DFT results

With transition-state theory on RPBE//r2SCAN+rVV10, we obtain for the etch step (*O)3SiH + HF(g) → (*O)2SiHF + *OH (HF breaking the Si-O back bond) on α-cristobalite SiO2(101) with 4.9 Si-H per nm² (supercell cross-section 1.63 nm²) (remark: r2SCAN+rVV10 missed its lab check on barriers) a decadic logarithm of the barrier-crossing frequency per vacant site in s⁻¹ from the gas at 1 Torr and 25 °C of -16.3, a decadic logarithm of the barrier-crossing frequency per vacant site in s⁻¹ from the gas at 1 Torr and 250 °C of -8.2 and a decadic logarithm of the barrier-crossing frequency per vacant site in s⁻¹ from the gas at 1 Torr and 600 °C of -3.8.

With B3LYP-D4/C-PCM, we obtain for the second intermediate in the aqueous cleavage of the Si-O bond of Si(OH)3-OGa(OH)2(H2O) (a cluster model of a silicate of Ga) by acid hydrolysis with H3O⁺ (3 further explicit waters, etchant at 1 mol/L, associative path; at this point: adduct) a length of the Si–O bond to the leaving group of 1.887 Å.

Calculations on the reaction Hf* + 4 F* + PMe3(g) → Hf vacancy + HfF4(PMe3)(g) at a top Hf atom (originally bonded to already come out onto the surface, 6.3 Å from its site, and has 6 F) on fluorinated monoclinic HfO2(-111), with 18.3 F per nm² (in a rebuilt form of the surface, 1.31 nm² cell) with r2SCAN+rVV10 (remark: not checked against measurements; the surface has many rebuilt forms, and lower ones may exist; the surface is metastable, as it has a lower form) yield an energy change of the overall reaction per etched atom of 1.86 eV.

Calculations on a H$_{\mathrm{i}}$ center in alpha-quartz GeO$_2$ (charge 0, spin 1/2, about C1 symmetry, nucleus: Ge with 3 O at 1.78 to 1.82 Å, with the most spin) with HSE06 (remark: this charge is never the stable one; the isotropic part lacks core polarization) yield a principal HFCC A(⁷³Ge), smallest in magnitude of -800 MHz, a principal HFCC A(⁷³Ge), intermediate in magnitude of -802 MHz and a ⁷³Ge A-tensor eigenvalue of largest magnitude of -850 MHz.

Calculations on an O atom (bonded to 3 In; to 3 In and 1 Zn without the defect; 2.47 Å from the defect) at an O vacancy holding one H (charge -1; as H on metal; the missing O was bonded to 4 In; nearest metals In at 1.9 Å, In at 2.0 Å, In at 2.5 Å, In at 2.7 Å and Ga at 3.6 Å) in low-density amorphous structure of InGaZnO$_4$ at 5.53 grams per cubic centimetre with LAK on r2SCAN geometries (remark: such values missed their lab check; a learned potential made the glass; metals trap two of the electrons, and in HSE06 such forms are almost never as stable as charge +1; includes a lasting rearrangement of the glass) yield a C_Q (e²qQ/h) of ¹⁷O of -4.08 MHz.

With LAK on r2SCAN geometries, we obtain for an In atom (bonded to 6 O; 2.74 Å from the defect) at an O vacancy holding two H (charge +2; as one H on metal and a hydroxyl; the missing O was bonded to 2 In and 2 Zn; nearest metals In at 2.0 Å, Zn at 2.1 Å, In at 2.7 Å, Zn at 3.3 Å and Zn at 3.4 Å) in amorphous indium-zinc oxide (2:1 In:Zn) (remark: such values missed their lab check, which had only other elements; a learned potential made the glass; the sign means little, as η is near 1) a ¹¹⁵In quadrupole coupling C_Q (eQV_zz/h) of -167 MHz.

With r2SCAN-D4//PBE0-D3(BJ), we obtain for the gas-phase reaction VI → V + I (remark: a ground state's spin is unsure) a reaction enthalpy for bond cleavage at 298 K of 346.4 kJ mol⁻¹.

Calculations on half-Heusler MgCuSn with r2SCAN with spin–orbit coupling (remark: not checked against measurements) yield an electron-phonon interaction constant lambda of 0.278, a transport EPC constant λ$_{tr}$ of 0.261 and an Allen-Dynes logarithmic average phonon frequency of 15.6 meV.

Calculations on SiH$_3$N(CH$_3$)$_2$_ads → SiH$_2$N(CH$_3$)$_2$_ads + H_ads on silicon-terminated TiSi$_2$(111) with the C54 structure with r2SCAN+rVV10//rev-vdW-DF2 (remark: the same calculation in rev-vdW-DF2 missed its lab check) yield an intrinsic activation energy of the surface step, from the adsorbed reactant of 0.01 eV and a transition-state level on the energy profile, with the gas-phase reactant as zero of -1.10 eV.

Calculations on Al solute in cubic ZrN [Fm$\bar{3}$m] (Δμ$_i$ ≤ 0 and vacancy E$_f$ ≥ 0 as the only bounds on the rich limits, no limits from other compounds) with RPBE on r2SCAN geometries (remark: not checked against measurements) yield an equilibrium activation energy for diffusion by the interstitial mechanism, relative to its most stable site (Zr-rich limit) of 8.02 eV and an equilibrium activation energy for diffusion by the interstitial mechanism, relative to its most stable site (N-rich limit) of 9.99 eV.

Calculations on the reaction Ir(acac)(CO)2* → Ir(CH3C(O)CC(CH3)O)(CO)2* + H* on Ir(111) precovered with 5.0 O per nm² (1.61 nm² cell, acac: acetylacetonate) with rev-vdW-DF2 yield a C-H separation at the saddle point for the dissociating bond of 1.50 Å, a ν‡ (magnitude of the imaginary frequency, fixed slab) of 714 cm⁻¹, a net Bader charge on the adsorbate in the activated complex of -0.05 e and a zero-point energy correction to the forward activation energy of -0.20 eV.

Calculations on the first transition state in the aqueous cleavage of the Sb-O bond of Sb(OH)2-OSb(OH)2 (a cluster model of the native oxide of a III-V compound of Sb) by water (3 further explicit waters, in pure water, associative path; at this point: Sb-O forms) with ωB97M-V/SMD//B3LYP-D4 yield a Wiberg index of the scissile Sb–O bond to the leaving group of 0.69, an IAO charge on the central Sb atom of 1.60 e, an IAO charge on the leaving O of -0.99 e and a Wiberg index for the partially formed Sb-O bond of 0.05.

With transition-state theory on HSE06-D3(BJ)//r2SCAN+rVV10, we obtain for the reaction AsH3(g) → AsH2* + H* (dissociative adsorption; AsH2 goes to the Si atom and H to the C atom) at the two atoms of one dimer (bare Si and bare C) on bare Si(001)-2×1 surface (periodic surface cell, 2.36 nm²) (remark: r2SCAN+rVV10 missed its lab check on barriers) a log10 of the number of barrier crossings per second per free site from the gas at 1 Torr, 400 °C of 4.3, a log10 of the number of barrier crossings per second per free site from the gas at 1 Torr, 600 °C of 4.0, a log10 of the number of barrier crossings per second per free site from the gas at 1 Torr, 800 °C of 3.8, a log10 of the number of barrier crossings per second per free site from the gas at 1 Torr, 1000 °C of 3.7, a log10 k$_{ads}$→TS (k in s⁻¹) at 400 °C of 8.1 and a log10 k$_{ads}$→TS (k in s⁻¹) at 600 °C of 9.1.

Calculations on C2 on O-precovered Ru(0001) (13.8 O/nm²) (cell cross-section 1.02 nm^2) with rev-vdW-DF2 (remark: this method missed its lab check on clean surfaces) yield a formation energy ΔE$_f$ with respect to gaseous CH$_4$ and H$_2$ of 6.74 eV and a change in adsorption energy relative to the clean surface (positive = weaker binding) of 3.80 eV.

Calculations on breakdown of SiH(CH$_3$)$_2$ already adsorbed on tungsten (110) into SiHCH$_3$* and CH$_3$* with rev-vdW-DF2 (remark: this method missed its lab check) yield an intrinsic activation energy of the surface step, from the adsorbed reactant of 0.30 eV.

Calculations on interstitial Si in diamond cubic Si [Fd-3m] (charge +1, spin 1/2, about C3v symmetry, nucleus: Si with 5 Si at 2.35 to 2.47 Å, 2.41 Å from the atom with the most spin, mean of 3 alike) with r2SCAN on HSE06 geometries (remark: this charge is never the stable one; the isotropic part lacks core polarization) yield an isotropic hyperfine interaction with the ²⁹Si nucleus of -43.3 MHz and an anisotropic ²⁹Si hyperfine constant b (A∥ = a + 2b) of -2.86 MHz.

With scalar-relativistic r2SCAN, we obtain for an isolated pair of neutral Ge and Br atoms (lowest electronic state found) an energy of the HOMO with the atoms 2 Å apart of -3.84 eV.

With ωB97M-V//ωB97X-D3(BJ), we obtain for the reaction RhOCl⁺(g) → RhO⁺(g) + Cl(g) (remark: not checked against measurements; a ground state's spin is unsure) a fragmentation energy at 0 K of 1.79 eV.

Calculations on wurtzite-type AlN with magnesium substituted on 8.33% and titanium on 8.33% of the cation sites ((0001) film, +2% biaxial strain, one Al$_{40}$Mg$_4$Ti$_4$N$_{48}$ SQS) with LDA (remark: not checked against measurements) yield a static dielectric constant in the c-plane, strain-clamped of 9.29 and an ε$_{33}$^S (static) of 12.46.

With LAK on r2SCAN geometries, we obtain for an H atom (neighbours Ga at 1.63 Å (which has 4 O), Zn at 1.86 Å (4 O); nearest O at 2.52 and 2.54 Å) at an O vacancy holding one H (charge 0; as H on metal; the missing O was bonded to 2 Ga and 1 Zn; nearest metals Zn at 1.8 Å, Ga at 1.9 Å, Zn at 2.5 Å, Ga at 2.8 Å and Ga at 3.3 Å) in amorphous gallium-zinc oxide (1:1 Ga:Zn) (remark: not checked against measurements; a learned potential made the glass; this form is never the stable one in HSE06) an isotropic ¹H HFCC of 6.6 MHz, a principal ¹H hyperfine coupling constant of least magnitude of 5.5 MHz, an intermediate-magnitude principal value of the ¹H hyperfine tensor of 5.6 MHz and a principal ¹H hyperfine coupling constant of greatest magnitude of 8.8 MHz.

With rev-vdW-DF2, we obtain for inward diffusion of B at the Cu(111) surface (2.0 B atoms/nm², from its most stable site on the surface to that up to 2.15 Å deep) (remark: not checked against measurements) an overall electronic energy barrier (w/o ZPVE) of 0.30 eV, a zero-point energy correction to the barrier of -0.01 eV and a kinetic prefactor (300 °C) of 7.1e+12 s⁻¹.

Calculations on the reaction Sc(acac)3(g) + 3 [AlCl3]2(g) + 6 H2(g) → Al3Sc(s) + 3 Al(acac)Cl2(g) + 12 HCl(g) (acac: acetylacetonate) with ωB97M-V with measured sublimation enthalpies and rev-vdW-DF2's formation energy of the solid (remark: this method missed its lab check) yield a ΔH(298 K) of reaction of 13.65 eV.

Calculations on an antiparallel bilayer of ZrSe2 on GaSe midway between AbbA BaC and AbbA CbA stacking (stacking sequence read from the bottom up, capital letters denote anions, lattice-matched by strain) with rev-vdW-DF2 (remark: not checked against measurements; sensitive to the choice of valence shells) yield a ΔE vs. AbbA BaC stacking of 3.95 meV per unit cell and an interlayer gap Δz between the interfacial atomic planes of 3.217 Å.

With transition-state theory on rev-vdW-DF2//r2SCAN+rVV10, we obtain for the reaction EtOH → OEt* + H* (by O-H scission; EtOH = ethanol) on Cu$_2$O(100) with 5.6×10¹⁴ cm⁻² bridging OH (copper native oxide model) (1.43 nm² periodic slab, gas held at 10 Pa) (remark: this method missed its lab check on sticking probabilities; the product can fall back, so it assumes a further step that takes 1 s; with estimated vibrations) a log10 of the net turnover frequency in s⁻¹ at 150 °C, neglecting competing reactions of -5.5, a log10 of the net turnover frequency in s⁻¹ at 250 °C, neglecting competing reactions of -7.1, a log10 of the net turnover frequency in s⁻¹ at 350 °C, neglecting competing reactions of -8.2 and a log10 of the net turnover frequency in s⁻¹ at 450 °C, neglecting competing reactions of -8.9.